First-principles data

Q: What does r2SCAN+rVV10 give for Ga3HfCl7 (Cm)?
A: The d_NN(Ga–Cl) is 2.41 angstrom and the d_NN(Hf–Cl) is 2.41 angstrom.

Task: estimate the r2SCAN+rVV10 result for Cl6Na2TlY (No. 148).
Answer: d_NN(Y–Cl) 2.64 angstrom, d_NN(Na–Cl) 2.73 angstrom and d_NN(Tl–Cl) 3.15 angstrom

Q: What does r2SCAN give for C15b MgNi4Pr?
A: The shortest Ni–Ni distance is 2.46 angstrom, the d_NN(Mg–Ni) is 2.92 angstrom and the d_NN(Pr–Ni) is 2.93 angstrom.

Q: What does r2SCAN+rVV10 give for BFeY2 (No. 160)?
A: The d_NN(Fe–B) is 2.11 angstrom, the d_NN(Y–B) is 2.79 angstrom and the d_NN(Y–Fe) is 2.79 angstrom.

Task: estimate the r2SCAN+rVV10 result for C4H4N4O (No. 14).
Answer: d_NN(C–H) 1.09 angstrom, d_NN(C–N) 1.15 angstrom, d_NN(O–N) 1.23 angstrom and shortest N–N distance 1.32 angstrom

Q: What does r2SCAN give for H4K2NaRb (No. 63)?
A: The d_NN(Na–H) is 2.20 angstrom, the d_NN(K–H) is 2.69 angstrom and the d_NN(Rb–H) is 3.09 angstrom.

Task: estimate the r2SCAN result for Pd6SbZn5 (No. 65).
Answer: d_NN(Pd–Zn) 2.59 angstrom and d_NN(Pd–Sb) 2.74 angstrom

Q: What does r2SCAN give for Au2KNa3P2 (No. 6)?
A: The d_NN(Au–P) is 2.39 angstrom, the d_NN(Na–P) is 2.91 angstrom and the d_NN(K–P) is 3.10 angstrom.

Task: estimate the r2SCAN result for GeLaNi2 (No. 51).
Answer: d_NN(Ni–Ge) 2.37 angstrom and d_NN(La–Ni) 2.83 angstrom

Task: estimate the r2SCAN+rVV10 result for Ba2RhSb (Amm2).
Answer: d_NN(Rh–Sb) 2.65 angstrom, d_NN(Ba–Sb) 3.30 angstrom and d_NN(Ba–Rh) 3.32 angstrom

Q: What does r2SCAN give for AcCu2F8Sr (No. 82)?
A: The d_NN(Cu–F) is 1.98 angstrom, the d_NN(Sr–F) is 2.47 angstrom and the d_NN(Ac–F) is 2.48 angstrom.

Q: What does r2SCAN give for Y2IrGa (P4/mmm)?
A: The d_NN(Y–Ga) is 3.02 angstrom and the d_NN(Y–Ir) is 3.02 angstrom.

Task: estimate the r2SCAN+rVV10 result for Br6K2SnTl (No. 14).
Answer: d_NN(Sn–Br) 2.77 angstrom, d_NN(Tl–Br) 3.16 angstrom and d_NN(K–Br) 3.26 angstrom

Q: What does r2SCAN give for disodium tin trioxide (No. 15)?
A: The d_NN(Sn–O) is 2.10 angstrom and the d_NN(Na–O) is 2.28 angstrom.

Task: estimate the r2SCAN+U result for CoF4Tl2 (No. 12).
Answer: d_NN(Co–F) 2.02 angstrom and d_NN(Tl–F) 2.71 angstrom

Task: estimate the r2SCAN result for ScHfRhGa (P4mm).
Answer: d_NN(Hf–Rh) 2.76 angstrom, d_NN(Sc–Rh) 2.87 angstrom and d_NN(Hf–Ga) 2.88 angstrom

Task: estimate the r2SCAN+U result for CrMgNiO9P2 (No. 62).
Answer: d_NN(P–O) 1.51 angstrom, d_NN(Cr–O) 1.72 angstrom, d_NN(Ni–O) 1.98 angstrom and d_NN(Mg–O) 2.08 angstrom

Task: estimate the r2SCAN result for Al12Ba6Bi2O27 (No. 146).
Answer: d_NN(Al–O) 1.74 angstrom, d_NN(Bi–O) 2.18 angstrom and d_NN(Ba–O) 2.67 angstrom

Task: estimate the r2SCAN result for AlCo2Nd2 (No. 71).
Answer: shortest Co–Co distance 2.41 angstrom, d_NN(Co–Al) 2.55 angstrom and d_NN(Nd–Co) 3.04 angstrom

Task: estimate the r2SCAN+rVV10 result for CdCl6Cs2Pd (No. 139).
Answer: d_NN(Pd–Cl) 2.33 angstrom, d_NN(Cd–Cl) 2.42 angstrom and d_NN(Cs–Cl) 3.60 angstrom

Task: estimate the r2SCAN+rVV10 result for AuPSe4 (P-1).
Answer: d_NN(P–Se) 2.20 angstrom and d_NN(Au–Se) 2.48 angstrom

Q: What does r2SCAN give for V9GaGe2 (Pmmm)?
A: The shortest V–V distance is 2.34 angstrom, the d_NN(V–Ge) is 2.64 angstrom and the d_NN(V–Ga) is 2.65 angstrom.

Q: What does r2SCAN+rVV10 give for BaSrTe2 (P4/mmm)?
A: The d_NN(Ba–Te) is 3.43 angstrom and the d_NN(Sr–Te) is 3.43 angstrom.

Q: What does r2SCAN+U+rVV10 give for KPuVBr6 (P-31c)?
A: The d_NN(V–Br) is 2.66 angstrom, the d_NN(Pu–Br) is 2.88 angstrom and the d_NN(K–Br) is 3.21 angstrom.